Calculated properties

Within r2SCAN+rVV10, MoGaAl in Cmcm, No. 63 is found to have a modulus of rigidity of 105 GPa and a modulus of elasticity of 260 GPa. Within r2SCAN, FrScTe<sub>2</sub> in C2/c, No. 15 is found to have a modulus of rigidity of 6 GPa and a modulus of elasticity of 16 GPa. Within r2SCAN+rVV10, Sr<sub>2</sub>YN<sub>2</sub> in R-3m, No. 166 is found to have a modulus of rigidity of 16 GPa and a modulus of elasticity of 44 GPa. Within r2SCAN+rVV10, NaCd<sub>30</sub>MoTe<sub>24</sub>Se<sub>8</sub> in Cmm2, No. 35 is found to have a modulus of rigidity of 13 GPa and a modulus of elasticity of 34 GPa. Within r2SCAN+U, MoO<sub>3</sub> in Pnma, No. 62 is found to have a modulus of rigidity of 38 GPa and a modulus of elasticity of 76 GPa. Hf<sub>8</sub>Si<sub>8</sub>PSe<sub>3</sub>S<sub>4</sub> in P4mm, No. 99 was studied in r2SCAN, where its modulus of rigidity equals 93 GPa and its modulus of elasticity equals 226 GPa. MgC<sub>2</sub> in P4<sub>2</sub>/mnm, No. 136 was studied in r2SCAN+rVV10, where its modulus of rigidity equals 29 GPa and its modulus of elasticity equals 79 GPa. Within PBEsol, HfPd<sub>2</sub>Ag<sub>2</sub> in Cmcm, No. 63 is found to have a modulus of rigidity of 52 GPa and a modulus of elasticity of 141 GPa. Ta<sub>3</sub>S<sub>4</sub> in P6<sub>3</sub>/m, No. 176 was studied in r2SCAN, where its modulus of rigidity equals 57 GPa and its modulus of elasticity equals 143 GPa. Within r2SCAN, Ni<sub>4</sub>Ge<sub>3</sub>P<sub>9</sub> in R-3, No. 148 is found to have a modulus of rigidity of 83 GPa and a modulus of elasticity of 205 GPa. ErPdGa<sub>2</sub> in Cmcm, No. 63 was studied in r2SCAN, where its modulus of rigidity equals 57 GPa and its modulus of elasticity equals 145 GPa. Within r2SCAN, NiIr4 in I4/m is found to have a modulus of rigidity of 186 GPa and a modulus of elasticity of 472 GPa. TlCoO2(OH)2 in Cm was studied in r2SCAN+rVV10, where its modulus of rigidity equals 34 GPa and its modulus of elasticity equals 92 GPa. Within r2SCAN, ilmenite-type CuVO<sub>3</sub> in R-3, No. 148 is found to have a modulus of rigidity of 38 GPa and a modulus of elasticity of 106 GPa. Within r2SCAN, Pt<sub>2</sub>Zr<sub>5</sub>N<sub>4</sub> in P-3m1, No. 164 is found to have a modulus of rigidity of 95 GPa and a modulus of elasticity of 248 GPa. Within r2SCAN+rVV10, NaTiS<sub>4</sub> in P2<sub>1</sub>/c, No. 14 is found to have a modulus of rigidity of 17 GPa and a modulus of elasticity of 43 GPa. Within r2SCAN, WMo<sub>35</sub>N<sub>19</sub> in Cm, No. 8 is found to have a modulus of rigidity of 149 GPa and a modulus of elasticity of 386 GPa. ordered Ni<sub>4</sub>Ga<sub>0.5</sub>Al<sub>0.5</sub> in Amm2, No. 38 was studied in r2SCAN, where its modulus of rigidity equals 96 GPa and its modulus of elasticity equals 249 GPa. Within r2SCAN+rVV10, CsRb<sub>2</sub>VSe<sub>3</sub>S in Pnma, No. 62 is found to have a modulus of rigidity of 10 GPa and a modulus of elasticity of 27 GPa. Tl2Se3 in R-3m was studied in r2SCAN+rVV10, where its modulus of rigidity equals 11 GPa and its modulus of elasticity equals 31 GPa. Within r2SCAN+rVV10, KLa<sub>2</sub>Te<sub>3</sub> in P6<sub>3</sub>/mmc, No. 194 is found to have a modulus of rigidity of 19 GPa and a modulus of elasticity of 48 GPa. Zr<sub>5</sub>As<sub>3</sub>O in P6<sub>3</sub>/mcm, No. 193 was studied in PBEsol, where its modulus of rigidity equals 80 GPa and its modulus of elasticity equals 205 GPa. ordered In<sub>1.5</sub>Al<sub>5.5</sub>O<sub>9</sub> in R32, No. 155 was studied in r2SCAN+rVV10, where its modulus of rigidity equals 41 GPa and its modulus of elasticity equals 112 GPa. Within r2SCAN, MgTiPt<sub>2</sub> in Pmmn, No. 59 is found to have a modulus of rigidity of 57 GPa and a modulus of elasticity of 155 GPa. Within r2SCAN, Ta<sub>3</sub>ZnN in Cmcm, No. 63 is found to have a modulus of rigidity of 106 GPa and a modulus of elasticity of 278 GPa. Within r2SCAN, K<sub>2</sub>Li<sub>2</sub>NbAlAs<sub>4</sub> in C222, No. 21 is found to have a modulus of rigidity of 18 GPa and a modulus of elasticity of 45 GPa. Cu<sub>3</sub>PaTe<sub>4</sub> in P-43m, No. 215 was studied in r2SCAN+rVV10, where its modulus of rigidity equals 15 GPa and its modulus of elasticity equals 39 GPa. Ga8BiAs7 in F-43m was studied in r2SCAN+rVV10, where its modulus of rigidity equals 43 GPa and its modulus of elasticity equals 108 GPa. CaMoO<sub>4</sub> in Pbcn, No. 60 was studied in r2SCAN, where its modulus of rigidity equals 34 GPa and its modulus of elasticity equals 88 GPa. As measured, CaMoO4 (I41/a) has a Young's modulus of 103 GPa. As measured, CaMoO4 (powellite, I41/a) has a shear modulus of 39.9 GPa (single crystal, 298 K, isotropic average). Within r2SCAN, Ba4SnO6 in R-3c is found to have a modulus of rigidity of 39 GPa and a modulus of elasticity of 101 GPa. TiPt2Cd in P4/mmm was studied in r2SCAN, where its modulus of rigidity equals 65 GPa and its modulus of elasticity equals 174 GPa. HgZn<sub>2</sub>BeTe<sub>4</sub> in I-42m, No. 121 was studied in r2SCAN, where its modulus of rigidity equals 25 GPa and its modulus of elasticity equals 64 GPa.